DFT results

According to r²SCAN, ordered Hf0.25Zr0.75 in Imm2, orthorhombic has an average Bader volume per Hf atom of 26.4 Å3 and an average Bader volume per Zr atom of 22.1 Å3. According to r²SCAN, Ba3Mg4Ga4 in Immm, orthorhombic has an average volume per atom of 28 Å³/atom. At the r2SCAN+rVV10 level, KTc2Cl11 in P-1 shows a net spin moment of 0.3 μB/atom. At the r²SCAN level, YScPdAg in P4mm, tetragonal shows an Y 4d partial density of states at the Fermi level per eV per Y atom of 0.94, a Sc 3d partial density of states at the Fermi level per eV per Sc atom of 0.94, a Pd 4d partial density of states at the Fermi level per eV per Pd atom of 0.21 and an Ag 4d partial density of states at the Fermi level per eV per Ag atom of 0.077. At the r2SCAN+U+rVV10 level, MoBr2Cl2 in C2/m, monoclinic shows an average Bader charge of Mo of 1.81 e, an average Bader charge of Br of -0.40 e and an average Bader charge of Cl of -0.50 e. According to r²SCAN, Sc3Ir2Ga3 in P-62m, hexagonal has an average volume per atom of 18 Å³/atom. According to r²SCAN, Ca2Co5B4 in Fmmm, orthorhombic has a C44 of 106 GPa, a C55 of 117 GPa and a C66 of 90.6 GPa. According to r2SCAN + SOC, Na3YSc2Se6 in C2/m, monoclinic has a spin splitting ΔE_VB of 0.00 meV, a k-linear spin-splitting coefficient of the valence band of 0.00 eV Å, a conduction band spin-splitting energy of 0.00 meV and a spin-splitting parameter α of the conduction band of 0.00 eV Å. At the r²SCAN level, KPb2OsO6 in P21/c, monoclinic shows an average Bader charge of K of 0.85 e, an average Bader charge of Pb of 1.48 e, an average Bader charge of Os of 2.67 e and an average Bader charge of O of -1.08 e. At the r²SCAN level, BaAg2ZnF8 in P-1, triclinic shows an average volume per atom of 15 Å³/atom. According to r²SCAN, LaPdAg in Pmma, orthorhombic has a reflectance at a wavelength of 450 nm of 47 %, a reflectance at a wavelength of 550 nm of 44 %, a reflectance at a wavelength of 633 nm of 42 % and a reflectance at a wavelength of 650 nm of 44 %. According to r2SCAN+rVV10, La3P2Se in P-3m1, trigonal has an ε″ (interband, 0.5 eV) of 27, an ε″ (interband, 0.75 eV) of 4.2, an ε″ (interband, 1 eV) of 1.3, an ε″ (interband, 1.25 eV) of 0.58, an ε″ (interband, 1.5 eV) of 0.31 and an ε″ (interband, 2 eV) of 2.3.